| formula | symmetry | theory | remark | result |
|---|---|---|---|---|
| ZnSi on amorphous Al2O3 | - | r²SCAN with HSE06 band edges | a learned potential made the glass; doubtful | p-type Schottky barrier height 4.34 eV |
| hexagonal MnSb (10-10)/cubic NaBr (110) interface | - | r²SCAN+rVV10 | - | closest atomic contact across the interface 3.14 Å; dipole-induced potential shift at the interface 1.00 eV |
| interface of InGaSb (In fraction 0.5) with In0.375Al0.1875Ga0.4375Sb, (001) orientation, at the in-plane lattice constant of In0.25Al0.75Sb | - | HSE06 with spin–orbit coupling | - | conduction band step from the first layer to the second layer 0.168 eV; valence band step from the second layer to the first layer 0.107 eV; calculated band gap Eg of the first layer 0.271 eV; calculated band gap Eg of the second layer 0.546 eV |
| Fm-3m NaBr(100) on P-4m2 AlInP2(100) [zincblende (110)] | - | r²SCAN+rVV10 | - | work of separation 0.240 J/m²; closest atomic contact across the interface 2.59 Å; dipole-induced potential shift at the interface -0.885 eV |
| tetragonal TaO2 (100)/cubic ScPt3 (111) interface | - | r²SCAN+rVV10 | - | work of separation 2.42 J/m²; closest atomic contact across the interface 2.04 Å; work function difference (film minus the substrate) -0.495 eV |
| Hf5 N1 Si3 | P63/mcm | GGA-PBEsol | - | K0 175 GPa |
| α-Al (100)/B1 MgO (100) interface, coincidence cell 2 | - | r²SCAN+rVV10 | - | closest atomic contact across the interface 1.90 Å; dipole-induced potential shift at the interface 1.86 eV |
| cubic NaCl (110)/monoclinic Cu2GeSe3 (010) | - | r²SCAN+rVV10 with HSE06 band edges | - | valence band step from the substrate to the film -3.65 eV; conduction band step from the substrate to the film 2.56 eV |